Computed values

## MoMnAl (I4mm)
PBEsol results
density of states within about 0.2 eV of the Fermi energy: 0.460 states/eV per atom
Fermi-surface average of vF: 3.448 10⁵ m/s
Hill shear modulus: 118.8 GPa
Hill-averaged Young's modulus: 299.9 GPa
elastic stiffness constant C11: 376.7 GPa
elastic stiffness constant C12: 106.8 GPa

## SnSi3 (Pmma), -3% uniaxial strain along [001]
PBEsol results
density of states within about 0.2 eV of the Fermi energy: 0.130 states/eV per atom
ΔE vs. the undeformed cell: 4.855 meV/atom
uniaxial stress (+ tensile, − compressive): -2.233 GPa

## PtI2Br2 (P2/m)
TASK results
density of states within about 0.2 eV of the Fermi energy: 0.645 states/eV per atom

## Sn2AsSe (R-3m), on the lattice of Sn2AsTe
HSE06 results
density of states within about 0.2 eV of the Fermi energy: 0.518 states/eV per atom

## YZrLi2 (Fm-3m)
HSE06 results
density of states within about 0.2 eV of the Fermi energy: 1.034 states/eV per atom
Fermi-surface average of vF: 3.010 10⁵ m/s
Hill shear modulus: 26.66 GPa
Hill-averaged Young's modulus: 66.45 GPa
elastic stiffness constant C11: 68.44 GPa
elastic stiffness constant C12: 31.24 GPa

## LuCuGa (P63/mmc)
PBEsol+D3(BJ) results
density of states within about 0.2 eV of the Fermi energy: 0.532 states/eV per atom

## ScPt2Pb (Fm-3m), same cell size and shape as ScCo2Pb
HSE06 results
density of states within about 0.2 eV of the Fermi energy: 0.378 states/eV per atom
Fermi-surface average of vF: 8.131 10⁵ m/s

## Ti2Ge (I4/mcm)
LDA (VWN) results
density of states within about 0.2 eV of the Fermi energy: 0.556 states/eV per atom

## InNbCu4 (F-43m)
MS0 results
density of states within about 0.2 eV of the Fermi energy: 0.541 states/eV per atom
electron spin polarization in an energy window around EF: 74.02 %
maximum atom-resolved spin moment: 1.175 Bohr magnetons

## TiNbV4 (F-43m)
r2SCAN results
density of states within about 0.2 eV of the Fermi energy: 1.938 states/eV per atom
orientationally averaged unscreened plasma frequency: 3.622 eV
(ρλ)_avg over directions: 6.883 10⁻¹⁶ Ω m²

## Pt5Ag3 (Cmmm)
PBEsol results
density of states within about 0.2 eV of the Fermi energy: 0.849 states/eV per atom
Hill shear modulus: 59.68 GPa
Hill-averaged Young's modulus: 163.8 GPa
VRH Poisson's ratio: 0.372
longitudinal sound speed in the polycrystalline material: 4.108 km s⁻¹
aggregate shear-wave velocity VS: 1.852 km s⁻¹

## Zr8Pd (I4/mmm), on the lattice of Ta8Pd
HSE06 results
density of states within about 0.2 eV of the Fermi energy: 0.996 states/eV per atom

## Ta2TiMo3 (P4/mmm)
r2SCAN results
density of states within about 0.2 eV of the Fermi energy: 1.104 states/eV per atom
orientationally averaged unscreened plasma frequency: 7.363 eV
ab-plane unscreened plasma frequency: 7.585 eV
intraband plasma frequency ωp (E ∥ c): 6.896 eV
(ρλ)_avg over directions: 5.631 10⁻¹⁶ Ω m²
in-plane ρλ product: 5.293 10⁻¹⁶ Ω m²

## ZnInF6 (R-3), shear strain of +3.6% between the [0001] and [1-100] directions
TM results
density of states within about 0.2 eV of the Fermi energy: 0.918 states/eV per atom

## Cu3PSe4 (P-43m), -1% (001) biaxial strain
SCAN results
density of states within about 0.2 eV of the Fermi energy: 0.297 states/eV per atom

## Hf2TiSSe5 (Cm), under 6 GPa
optB88-vdW results
density of states within about 0.2 eV of the Fermi energy: 0.161 states/eV per atom

## Ti2CuGe (P4/mmm), +1% biaxial strain in the (001) plane, other dimensions held
optPBE-vdW results
density of states within about 0.2 eV of the Fermi energy: 1.035 states/eV per atom
Fermi-surface average of vF: 2.436 10⁵ m/s
ΔE vs. the undeformed cell: 2.217 meV/atom
mean in-plane stress (negative in compression): 2.433 GPa

## 2H-NbSe2, shear strain of +1.5% between the [1-100] and [0001] directions
HSE06+D3(BJ) results
density of states within about 0.2 eV of the Fermi energy: 0.732 states/eV per atom
ΔE vs. the undeformed cell: 0.178 meV/atom
shearing stress (τ): 0.177 GPa

## MoRh (Cmmm)
r²SCAN+D3(BJ) results
density of states within about 0.2 eV of the Fermi energy: 0.863 states/eV per atom
Fermi-surface average of vF: 3.714 10⁵ m/s

## β-W
PBEsol results
density of states within about 0.2 eV of the Fermi energy: 0.308 states/eV per atom

## ordered Mg0.5Cd0.5Pt (I4/mmm)
r²SCAN+SOC results
density of states within about 0.2 eV of the Fermi energy: 0.257 states/eV per atom
Fermi-surface average of vF: 10.03 10⁵ m/s

## WPt4Al3 (P4/mmm)
optB88-vdW results
density of states within about 0.2 eV of the Fermi energy: 0.586 states/eV per atom

## TiMo2N (P4/nmm)
HISS results
density of states within about 0.2 eV of the Fermi energy: 0.363 states/eV per atom

## Ge3C (P6_3mc)
r²SCAN+rVV10 results
density of states within about 0.2 eV of the Fermi energy: 0.132 states/eV per atom